Computed values

With DFT-PBEsol, we obtain for a substitutional titanium impurity at the aluminum site (TiAl) in Al₃Sc (scandium trialuminide) (space group #221) (remark: it's magnetic in only some functionals) a local magnetic moment of the Ti defect atom along the cell's of 0.56 μB.